DFT results

Task: estimate the rev-vdW-DF2//r2SCAN+rVV10 result for the reaction O-Ta(NMe2)4* + H2 → O-TaH(NMe2)3* + HNMe2 (co-reactant's ligand exchange; following O-H* + Ta(NMe2)5 → O-Ta(NMe2)4* + HNMe2; the grafted Ta is bonded to one O of the surface) on α-cristobalite SiO2(101) with 4.9 single silanols per nm² (1.63 nm² cell) (remark: not checked against measurements).
Answer: adsorption energy before reaction (negative if bound) -0.06 eV, reaction energy (from the separated reactants to the separated products) 0.88 eV, reaction energy (from the separated reactants to the separated products, at the best site found) 0.64 eV, reaction energy (from the separated reactants to the adsorbed products, before desorption) -0.12 eV and desorption energy of the gaseous product 1.00 eV

Task: estimate the HSE06-D3(BJ)//r2SCAN+rVV10 result for the etch step (*Si)3SiBr + H2O(g) → (*Si)3Si(OH) + HBr(g) (H2O replacing Br) on Si(111), with one Br on each top Si atom (1.15 nm² cell) (remark: not checked against measurements).
Answer: adsorption energy before reaction (negative if bound) -0.15 eV, reaction energy (from the separated reactants to the separated products) 0.27 eV, reaction energy (from the separated reactants to the adsorbed products, before desorption) -0.07 eV and desorption energy of the gaseous product 0.34 eV

Task: estimate the HSE06-D3(BJ)//r2SCAN+rVV10 result for the etch step (*Ge)2(*GeF)GeF + HF(g) → (*Ge)2GeF2 + *GeHF (HF breaking the Ge-Ge dimer bond) on F-terminated Ge(100)-(2×1) (one F per dimer atom) (simulation cell of 1.28 nm²) (remark: not checked against measurements).
Answer: adsorption energy before reaction (negative if bound) -0.47 eV

Q: What does HSE06-D3(BJ)//r2SCAN+rVV10 give for the reaction N-GaEt2* + N2H4 → N-GaEt(NHNH2)* + C2H6 (co-reactant's ligand exchange; following N-H* + GaEt3 → N-GaEt2* + C2H6; the grafted Ga is bonded to one N and one NH2 of the surface) on β-Si₃N₄(0001) surface with 6.0 NH₂/nm² and 6.0 NH/nm² (in-plane supercell area of 1.50 nm²) (remark: not checked against measurements)?
A: The adsorption energy before reaction (negative if bound) is -0.57 eV, the reaction energy (from the separated reactants to the separated products) is -0.53 eV, the reaction energy (from the separated reactants to the separated products, at the best site found) is -0.98 eV, the reaction energy (from the separated reactants to the adsorbed products, before desorption) is -0.82 eV and the desorption energy of the gaseous product is 0.29 eV.